compound & symmetry & experimental value & theory & remark & formation energy [eV/atom] \\
\hline
Li2SnO3 & C2/c & - & PBEsol & - & -1.88 \\
Hg$_{3}$BeTe$_{3}$S & R3m & - & r²SCAN & - & -0.27 \\
alpha-ThSi2-type LaSi2 & I41/amd & formation enthalpy -44.4 kcal/mol, or -0.642 eV/atom (298 K) & HSE06 & - & -0.71 \\
SnGaKS$_{4}$ & I$\bar{4}$ & - & LDA & - & -0.83 \\
Pb2Se3S & Fmm2 & - & LDA & doubtful: it includes the strain energy of another functional's geometry & -0.32 \\
SnHgLi$_{2}$SSe$_{3}$ & Cm & - & r²SCAN & - & -0.82 \\
InTl$_{3}$P$_{2}$As$_{2}$ & C2 & - & PET-OMAD-S (machine-learned potential) & - & 0.09 \\
InCuGeS$_{4}$ & I$\bar{4}$ & - & LDA & - & -0.53 \\